Simulation summary

* AgIn3As2Se2 (space group P-4m2), neutral Ag vacancy, 32-atom cell, from the pure elements: SG4 energy of formation 0.7 eV
* RuIn3 (space group Pnma, orthorhombic), (100) face, 3.6 Å thick film: PET-MAD-S 1.6 (machine-learned potential) surface energy σ 0.9 J/m^2